Crystal; Symmetry; Method; Remark; Magnetic moment per atom [μB/atom]
Ga2ZnDy2O7; Pnnm; r2SCAN; 4f moments left out; 0.00
wurtzite-kesterite ZnCu2SiS4; -; r2SCAN; -; 0.00
ordered Na0.125Li1.875O; F-43m; r2SCAN; -; 0.00
Al3NiCo2; P-3m1; r2SCAN; -; 0.26
NiV; P4/mmm; r2SCAN; -; 0.00
Ca43Sc6Al17; P1; r2SCAN; -; 0.00
Mn4As3O11H5; P-1; r²SCAN+U+rVV10; the magnetic order is undecided; 0.00
TaGe2; Fddd; r2SCAN; -; 0.00
TaZr2Si2; P4/mbm; r2SCAN; -; 0.00
Sc7PbB12Bi; P3m1; r²SCAN+rVV10; the magnetic order is undecided; 0.02
LiMg7GeV15O32; Cm; r²SCAN+U; -; 0.00
Mg4PbO5; I4/m; HSE06; -; 0.00
filled skutterudite Fe4LaP12; -; r2SCAN; -; 0.00
MnN; P4/mmm; r2SCAN; -; 0.07
Zn2Tl3KB4O10; P-1; r2SCAN; -; 0.00
Sc3GeN3; P4/mmm; r2SCAN; -; 0.00
Ti8In3O17; C2/m; r2SCAN; the magnetic order is undecided; 0.04
MnAs2O6; P-31m; r2SCAN; -; 0.00
Ir3CoW4; Pmm2; r2SCAN; -; 0.00
Ni12CsGe4Te8; P-6m2; r²SCAN+rVV10; -; 0.00
YKTe2; R-3m; HSE06; -; 0.00
Al2PdNi5; P4/mmm; r2SCAN; -; 0.21
weberite-type TaLa3O7; Cmcm; r2SCAN; -; 0.00
V2U2CuAgO12; P21/c; r2SCAN; -; 0.00